{"compound": "CdRh2O4", "space_group": "Fd-3m", "method": "r²SCAN", "hole polaron effective mass [m₀]": 4.1}